Simulation summary

compound; symmetry; system; theory; remark; result
amorphous indium gallium zinc oxide with an atomic ratio of In:Ga:Zn = 1:3:2; -; "O atom (neighbours Ga at 1.84 Å (which has 4 O), Zn at 1.90 Å (3 O), Zn at 2.13 Å (4 O), In at 2.37 Å (6 O); 3.01 Å from the defect) at an O vacancy (charge +2; the missing O was bonded to 1 In, 1 Ga and 1 Zn; nearest metals Zn at 2.4 Å, In at 2.9 Å, Ga at 3.2 Å, Ga at 3.3 Å and Ga at 3.4 Å)"; r²SCAN with a full core hole; "such values missed their lab check; a learned potential made the glass"; "shift of the onset of the O K-edge absorption (relative to the same atom without the defect) -0.01 eV; shift of the centroid of the O K-edge absorption (relative to the same atom without the defect) 0.13 eV"
amorphous phase of HfAl₂O₅; -; one triplet O2 molecule, at one cell's bottleneck, in a ring of 3 Al, 2 Hf and 5 O atoms, centred 1.55 Å from the nearest atom of the undisturbed glass, closest contact O to Al 2.09 Å, at the transition state; r²SCAN+rVV10; "a learned potential made the glass; bonds of the glass change; the search can miss sites where the gas takes an electron or reacts; for the intact gas, which may also react with the glass; the gas is partly an ion, which semilocal DFT favours; the barrier is only a lower bound for its path; a lower path may be missing"; "harmonic wavenumber of the guest with the glass held still (highest mode) 1260 cm-1; harmonic wavenumber of the guest with the glass held still (2nd highest mode) 390 cm-1; harmonic wavenumber of the guest with the glass held still (3rd highest mode) 330 cm-1; harmonic wavenumber of the guest with the glass held still (4th highest mode) 300 cm-1; harmonic wavenumber of the guest with the glass held still (5th highest mode) 250 cm-1"
hexagonal La2O3; P-3m1; Zr on La's site next to a vacancy of O, charge -2, spin 3/2, on the O site with 4 La at a mean 2.39 Å, about C3v symmetry, nucleus: La with 6 O at 2.39 to 2.99 Å, with the most spin, mean of 3 alike; DD-PBE0 on HSE06 geometries; -; net spin on the atom (in its Voronoi cell) 0.450 electrons
aqueous-phase [Zn(C₆H₁₈N₄)(H₂O)₂]2+; -; "distorted octahedral, singlet, ligand bound by 4 amine N; ligand, in any protonation state: triethylenetetramine"; B3LYP-D4/C-PCM with no outer waters; -; "O-H bond length of the most positive H 0.971 Å; zero-point energy 824.4 kJ/mol; coordination number of Zn 6"